Simulation summary

formula  symmetry  case  theory  remark  result
Mn3Al2B2  Cmmm  (100) surface, 4.3 Å film  r²SCAN  -  magnetic moment per atom 1.46 μB/atom
MoW5Ta6  Immm, #71  (010) slab, 6.8 Å film  GGA-PBEsol  -  E_surf 3.24 J/m^2
LaPdIn4  Cmcm  -  GGA-PBEsol  -  density of states within about 0.4 eV of the Fermi energy 0.372 states/eV per atom; shear modulus (VRH average) 32.90 GPa; Young's modulus E in the Hill approximation 86.00 GPa; polycrystalline Poisson's ratio ν (Hill average) 0.307; longitudinal acoustic velocity (polycrystalline average) 3.763 km/s; isotropic aggregate V_S 1.986 km/s
Sn2GaLa6  P-62m, #189  (10-10) slab, 21.2 Å film  HSEsol  doubtful: it includes the strain energy of another functional's geometry  E_surf 0.97 J/m^2
Y3Au5  P-62m  (10-10) surface, 18.9 Å film  HSE  -  calculated energy band gap 0.00 eV
InAu4Pd  C2/m, #12  -  r²SCAN  -  E_f -0.19 eV atom⁻¹
ordered In0.75Ga0.25Te0.5Se0.5  P3m1, #156  -  rVV10  -  unit-cell parameter a 4.209 Å; cell parameter along the c axis 33.80 Å
AgKC2  P4/mmm, #123  Cu_Ag, 1 in 8  r²SCAN  -  unit-cell parameter a 4.253 Å; cell parameter along the c axis 5.251 Å; average distance from the impurity site to the 2 nearest atoms 1.892 Å; lattice volume change on a per-atom basis -0.824 %
BaAgI3  C2/m  -  r²SCAN  -  atomic volume 41.7 Å³ per atom
phi-AgIn2  I4/mcm  Ru substituting for In, 1 in 16  PBEsol+DMFT  -  largest local d moment surviving at long times in the paramagnet 0.174 μB; instantaneous d-shell moment (maximum over sites) 1.469 μB
MgO  -  Pd_Mg, 1 in 27  PBEsol+U  -  total spin moment per cell 2 μB; maximum local spin moment 1.236 μB
Co2Cu9Sb  P-3m1, #164  -  MACE-MPA-0 (machine-learned potential)  not the ground state  shear modulus (VRH average) 42.22 GPa; Young's modulus E in the Hill approximation 113.5 GPa; max. Γ phonon freq. (computed cell) 242.5 cm⁻¹; excess enthalpy over a mechanical mixture of Pm-3m Cu3Sb and Pm-3m Cu3Co 46.86 meV per atom; polycrystalline Poisson's ratio ν (Hill average) 0.344; longitudinal acoustic velocity (polycrystalline average) 4.493 km/s
HgTe  F-43m  Bi substituting for Hg, 1 in 16  r²SCAN  -  unit-cell parameter a 6.629 Å; average distance from the impurity site to the 4 nearest atoms 3.045 Å; lattice volume change on a per-atom basis 2.293 %
ZnNa2PH  P2_1/m, #11  (100) slab, 12.0 Å film  r2SCAN+D3(BJ)-ATM  -  conduction band minimum below the vacuum level 0.84 eV
In3Te4  R-3m, #166  -  HSE12s  -  density of states within about 0.4 eV of the Fermi energy 0.197 states/eV per atom
Mn3Al3SiGe2  Fmm2  -  r²SCAN  -  E_f -0.13 eV atom⁻¹